Computed values

Crystal  Symmetry  System  Functional  Remark  Result
low-cristobalite SiO2(101) (single-silanol coverage: 4.9 nm⁻²)  -  band of the C-H stretch of CH bonded to two C and Hf (5 modes per cell) at the reacting site before the step O-Hf(C5H5)(NMe2)(OH)* + H2O → O-Hf(C5H5)(OH)2* + HNMe2 (earlier: HfCp(NMe2)3 binds at O-H and loses NMe2 as HNMe2, then H2O replaces the grafted group's NMe2 with OH, releasing HNMe2), 1.6 nm² cell  DFT-PBEsol  such values missed their lab check in r2SCAN+rVV10  harmonic vibrational frequency (intensity-weighted average) 3147 cm⁻¹
aminated monoclinic HfO2(001) with surface densities of 3.8 bridging NH2/nm² and 3.8 bridging OH/nm²  -  band of the O-H stretch of hydrogen-bonded OH bonded to two Hf (3 modes per cell) at the reacting site before the step N-H* + MoO2Cl2 → N-MoO2Cl* + HCl, 1.1 nm² cell  DFT-PBEsol  such values missed their lab check in r2SCAN+rVV10  harmonic vibrational frequency (intensity-weighted average) 2796 cm⁻¹
β-Si3N4(0001) (NH2: 6.0 nm⁻², NH: 6.0 nm⁻²)  -  band of the C-C stretch of CH2 bonded to C and Si (mixed with the C-C stretch of CH3 bonded to C; rock of CH3 bonded to C; the lower in wavenumber of 2 such; one mode per cell) at the reacting site after the step N-H* + Si(nPr)(OMe)3 → N-Si(nPr)(OMe)2* + MeOH, 1.5 nm² cell  r²SCAN+rVV10  such values missed their lab check in r2SCAN+rVV10; the product may have lower forms  vibrational frequency in the harmonic approximation 907 cm⁻¹; ν̃_harm with H replaced by ²H 718 cm⁻¹
Ru(0001), with a quarter layer of O in hcp hollows (2×2)  -  band of the symmetric W-F stretch of F bonded to Ru and W (one mode per cell) at the reacting site after the step WF6 → WF5* + F*, 1.0 nm² cell  rev-vdW-DF2  such values missed their lab check in r2SCAN+rVV10; the product may have lower forms  vibrational frequency in the harmonic approximation 506 cm⁻¹
otherwise hydrogen-terminated Si(110) surface  -  band of the Ge-H stretch of GeH bonded to Ge and two Si (one mode per cell) at the reacting site after the step SiH3CH3(g) → SiH2CH3* + H* (at two bonded surface atoms (bare Ge and bare Ge)), 1.3 nm² cell  r²SCAN+rVV10  the product may have lower forms  vibrational frequency in the harmonic approximation 2048 cm⁻¹; Morse-corrected vibrational frequency 1968 cm⁻¹; ν̃_harm with H replaced by ²H 1458 cm⁻¹
4H-SiC  P63mc  Mg on Si's site next to interstitial F, 4H polytype, charge -1, C1 but nearly Cs symmetry, local vibrational mode: the highest of 6 found about its light atoms, mainly a stretch of C-F  HSE06 at r²SCAN's lattice  the structure changed as it relaxed; further local modes may be missing  vibrational frequency in the harmonic approximation 1092 cm⁻¹
zinc-blende SiGe  -  Ga on the Si site next to an interstitial O atom (Ga_Si–O_i), an ordered alloy, charge -1, Cs symmetry, local vibrational mode: the 2nd highest of 3  PBEsol at r²SCAN's lattice  -  ω_harm (64-site cell, 1 k-point) 487 cm⁻¹
hydroxylated α-Al2O3(0001) surface with 15.3 bridging OH groups per nm²  -  band of the torsion of OH bonded to Hf (one mode per cell) at the reacting site before the step O-H* + O-Hf(OH)3* → (O)2Hf(OH)2* + H2O (earlier: HfCl4 binds at O-H and loses Cl as HCl, then H2O replaces the grafted group's Cl with OH, releasing HCl (three times)), 1.4 nm² cell  DFT-PBEsol  such values missed their lab check in r2SCAN+rVV10; less sure, as it couples to atoms that were held  vibrational frequency in the harmonic approximation 332 cm⁻¹